Computed values

Crystal	Symmetry	Theory	Energy spacing of the two uppermost valence bands [eV]
C16H13Br4N	P-1	r²SCAN+rVV10	0.00
SnInCuSe4	I-4	r²SCAN+rVV10	0.00
Nb4Ti3Ba2O18	P2_1/c	r²SCAN	0.00
VZrNaO5	C2/c	r²SCAN	0.33
trigonal magnesium arsenide	-	r²SCAN	0.41
Ba3GeO	I4/mcm	r²SCAN+rVV10	0.00
Sm2SiO4Te	P2_1/c	r²SCAN	0.20
TaInZn2N4	Pmn2_1	r²SCAN	0.35
ordered Rb0.25K0.25Na0.5Br	P2/m	r²SCAN+rVV10	0.00
RhSbSe3	Pnma	r²SCAN	0.09
HfZn2Cl8	C2/m	r²SCAN+rVV10	0.07
Ga2CoLa3O9	P-3m1	r²SCAN+U	0.00